Computed values

Crystal, Space group, System, Theory, Remark, Result
AgZn4(100), C2/m, 11.8 Å thick film, HSEsol, -, calculated E_g 0.0 eV
CaMgYZn(110), P4mm, 12.6 Å thick film, hybrid DFT (HSE06), doubtful: it includes the strain energy of another functional's geometry, surface energy σ 0.8 J m-2
TaNb2VN4(11-20), P-6m2, 4.3 Å thick film, DFT (r2SCAN), -, work function 4.0 eV
LaYPd6, P4/mmm, "substitutional calcium impurity at the yttrium site, 1 of 4 replaced", SOGGA, doubtful, substitutional energy 1.7 eV
GeTe2, I-42d, "(110) surface, 8.3 Å film", SCAN, doubtful: it includes the strain energy of another functional's geometry, surface energy σ 0.4 J m-2
Sc4O(110), Cmce, 11.2 Å thick film, DFT (PBEsol), -, work function 2.9 eV
Y3Ag2Al, P4/mmm, "(110) surface, 5.0 Å film", SOGGA, -, work function 3.3 eV
Ta2Co3Si, P63/mmc, -, hybrid DFT (HSE06), -, calculated E_g 0.0 eV
VPt8(110), I4/mmm, 17.6 Å thick film, HSEsol, -, work function 5.5 eV
Mo3Rh5, Amm2, "Mn substituting for Mo (site 3 of 3), 1 in 12", r2SCAN+rVV10, -, electronic DOS in a window of about ±0.4 eV centered on the Fermi energy 0.778 states/eV per atom; spin polarization around the Fermi energy 1.04 %; cell spin magnetic moment 2.502 Bohr magnetons; highest spin magnetic moment among all atomic sites 3.664 Bohr magnetons
Hf2TiInN, P4/mmm, "neutral hafnium-on-titanium antisite defect, 30 atoms per supercell, pure elements as reference", DFT (PBEsol), -, formation energy E_f 0.5 eV
Ga6Al2N5P3, Pm, "neutral vacancy on the gallium sublattice (site 2 of 6), 32 atoms per supercell", DFT (r2SCAN), "doubtful: the moment doesn't fit the electron count, so bands are partly filled on this k-mesh", cell spin magnetic moment 1.585 Bohr magnetons; highest spin magnetic moment among all atomic sites 0.426 Bohr magnetons
Pd9Al2Bi, P4/mmm, "neutral palladium-on-aluminum antisite defect, 48 atoms per supercell", DFT (r2SCAN), -, electronic DOS in a window of about ±0.4 eV centered on the Fermi energy 0.622 states/eV per atom
Nb, -, "substitutional palladium, 1 of 32 replaced", hybrid DFT (HSE06), doubtful: it includes the strain energy of another functional's geometry, substitutional energy -0.9 eV
IrAl2(001), Cmcm, 23.1 Å thick film, DFT (PBEsol), -, surface energy σ 1.9 J m-2
Zr3AuC, Cmcm, "(110) surface, 6.5 Å film", DFT (PBEsol), -, electronic DOS in a window of about ±0.2 eV centered on the Fermi energy 0.691 states/eV per atom
BaCa2Zn2Ga2(11-20), R-3m, 6.8 Å thick film, hybrid DFT (HSE06), -, work function 3.0 eV
YPdGa2(010), Cmcm, 10.0 Å thick film, r2SCAN+D3(BJ), -, work function 3.3 eV
alpha-B(10-11), -, 4.0 Å thick film, HISS, doubtful: it includes the strain energy of another functional's geometry, surface energy σ 2.7 J m-2
Y3Zr3TaN8, R-3m, -, DFT (PBEsol), -, electronic DOS in a window of about ±0.4 eV centered on the Fermi energy 0.178 states/eV per atom
Ag4Sn2Se5, C2/m, "substitutional bismuth impurity at the tin site, 1 of 6 replaced", DFT (r2SCAN), -, substitutional energy 0.0 eV
Nb4W3C3N4, P3m1, "As substituting for N (site 4 of 4), 8.33% As", DFT (PBEsol), -, electronic DOS in a window of about ±0.4 eV centered on the Fermi energy 0.209 states/eV per atom
RhCoP(100), P4/nmm, 8.7 Å thick film, DFT (r2SCAN), -, nearest-neighbor distance averaged over all atoms 2.211 Å; vertical distance between the film's topmost and bottommost nuclei 7.010 Å; shortest nearest-neighbor distance 2.165 Å
inverse Heusler Mn2CoGa, -, -, hybrid DFT (HSE06), doubtful: it includes the strain energy of another functional's geometry, E_f 0.2 eV atom⁻¹